* otherwise H-passivated Si(001)-2×1 surface, reaction Ge2H5* → GeH* + GeH4(g) (elimination from an adsorbed fragment; the group's GeH3 leaves with one of its own H atoms) at the two atoms of one dimer (Si-Ge2H5 and Si-H), 2.36 nm² supercell: r2SCAN+rVV10 (remark: not checked against measurements; the saddle covers only part of the step) activation barrier relative to the start of the reaction pathway 1.51 eV, reverse barrier from an intermediate 0.08 eV, overall reaction barrier, maximum energy rise from any state to a subsequent state, including product desorption 1.71 eV
* noncrystalline SiO2 surface with 4.1 OH per 100 Å², etch step (*O)3SiF + HCOOH(g) → (*O)2SiF(OCHO) + *OH (HCOOH breaking the Si-O back bond), at the silicon atom that originally has one 1.59 Å Si-F bond and 1.60, 1.61 and 1.63 Å Si-O bonds, losing the 1.63 Å bond, 1.45 nm² per cell: r2SCAN+rVV10 (remark: this method missed its lab check on barriers; one patch of a glass that a learned potential made; one site of one small amorphous model; the reference surface relaxed to a lower form; the surface is metastable, as it has a lower form) forward barrier from the adsorbed state 1.15 eV, energy of the transition state with respect to the infinitely separated reactants 0.31 eV, backward activation energy Ea,b 1.21 eV